NbNiB (No. 63), (111)-oriented surface by RPBE -> energy of oxygen adsorption with the revised Perdew–Burke–Ernzerhof (RPBE) functional -1.59 eV